First-principles data

At the hybrid DFT (HSE06) level, BaZr2O5 (space group Pnma) shows a min[E_CB2(k) − E_CB1(k)] for k near the CBM (HSE06, up to 5 eV) of 0.00 eV. At the hybrid DFT (HSE06) level, AgNbO3 (space group Cmcm) shows a min[E_CB2(k) − E_CB1(k)] for k near the CBM (HSE06, up to 5 eV) of 0.01 eV. According to hybrid DFT (HSE06), HfGe2O6 (space group P42/mnm) has a min[E_CB2(k) − E_CB1(k)] for k near the CBM (HSE06, up to 5 eV) of 0.39 eV. At the hybrid DFT (HSE06) level, delafossite-type CuNbN2 shows a min[E_CB2(k) − E_CB1(k)] for k near the CBM (HSE06, up to 5 eV) of 2.38 eV. At the hybrid DFT (HSE06) level, scheelite-type SrMoO4 (space group I41/a) shows a min[E_CB2(k) − E_CB1(k)] for k near the CBM (HSE06, up to 5 eV) of 0.14 eV. According to hybrid DFT (HSE06), MgSb2O6 (space group P42/mnm) has a min[E_CB2(k) − E_CB1(k)] for k near the CBM (HSE06, up to 5 eV) of 2.11 eV. At the hybrid DFT (HSE06) level, BaZn2O3 (space group Cmc21) shows a min[E_CB2(k) − E_CB1(k)] for k near the CBM (HSE06, up to 5 eV) of 1.42 eV. According to hybrid DFT (HSE06), La2ZnPdO6 (space group R-3) has a min[E_CB2(k) − E_CB1(k)] for k near the CBM (HSE06, up to 5 eV) of 1.30 eV.